First-principles data

Within CCSD(T)//ωB97X-D3(BJ) (ωB97X-V for some structures), the gas-phase addition WOCl4 + CH3OH → W(CH3O)(OH)Cl4 (remark: not checked against measurements; its basis overbinds saddles with such heavy atoms, so the barrier is probably too low) is found to have a ΔH‡(298 K) relative to separated reactants on the singlet surface of 67.1 kJ mol⁻¹.